At the DFT-PBEsol level, monoclinic N4Nb3Ta in Cm, no. 8 shows a calculated band gap of 0.36 eV.
According to HISS, TiRhCu2 in P4/mmm has a calculated band gap of 0.00 eV.
At the DFT-HSE06 level, ZnAg2TiS4 in I-4 shows a calculated band gap of 2.08 eV.
At the HSE12s level, orthorhombic BIn3P4 in Pmm2, no. 25 (same cell size and shape as Ga3BP4) shows a calculated band gap of 0.61 eV.
At the DD-RSH-CAM level, trigonal CsInMo2O8 in P-3m1, no. 164 shows a calculated band gap of 8.41 eV.
According to GW (G₀W₀@PBEsol), zinc-blende CdSe has a calculated band gap of 1.21 eV. In the lab, it shows a band gap of 1.7 eV (zincblende, 300 K).
According to evGW@r2SCAN, beta-O2Se (+0.8% isotropic strain within the (001) plane) has a calculated band gap of 6.29 eV.
At the DFT-r2SCAN level, tetragonal InPtRh2 in P4/mmm, no. 123 shows a calculated band gap of 0.00 eV.
At the r2SCAN+D4 level, rock-salt OSr (-1.6% axial strain in the [111] direction) shows a calculated band gap of 3.76 eV. Experimentally, unstrained OSr (Fm-3m) has a band gap of 6.0 eV.
At the DD-RSH-CAM level, antifluorite Na2S in Fm-3m shows a calculated band gap of 4.59 eV.
At the r2SCAN+D3(BJ) level, In4N2PAs in I-42m shows a calculated band gap of 0.00 eV.
At the HISS level, hexagonal BaCaHP in P6_3mc, no. 186 shows a calculated band gap of 2.68 eV.
At the RS-DDH level, tetragonal AlB2N3 in I-4m2, no. 119 (under biaxial strain of +1% in the (001) plane, other dimensions fixed) shows a calculated band gap of 5.03 eV.
At the DFT-HSE06 level, ScNiAl in P63/mmc shows a calculated band gap of 0.00 eV.
According to PBEsol+DMFT, monoclinic B4NiW3 in Cm, no. 8 ([100]–[010] shear strain: +5.4%) has a calculated band gap of 0.00 eV.
According to DFT-HSE06, Li2CdGeSe2Te2 in Fmm2 has a calculated band gap of 1.42 eV.
At the DFT-HSE06 level, TiAg2 in Cmcm (remark: not the ground state) shows a calculated band gap of 0.00 eV.
According to DFT-HSE06, rhombohedral AlGa3O8Zn2 in R-3m, no. 166 (-1.5% isotropic strain within the (0001) plane) has a calculated band gap of 4.85 eV.
According to DFT (LDA), trigonal AlAs3In2 in P3m1, no. 156 (same cell size and shape as In2AlP3) has a calculated band gap of 0.77 eV.
According to PBE0, RbVCl3 in P63/mmc (remark: not the ground state) has a calculated band gap of 3.94 eV.
At the HISS level, AgBS2 in C2/m shows a calculated band gap of 0.00 eV.
At the DFT-PBEsol level, orthorhombic CN5Ta6 in Amm2, no. 38 shows a calculated band gap of 0.00 eV.
According to r2SCAN+SOC, trigonal Cd4Se5TeZn2 in P3m1, no. 156 (under 1.5 GPa pressure) (remark: doubtful: the gap is so narrow that the bands may be crossed or inverted) has a calculated band gap of 0.09 eV.
At the DFT-PBEsol level, tetragonal AsLaRh in I4_1md, no. 109 (-0.75% isotropic strain within the (001) plane) shows a calculated band gap of 0.00 eV.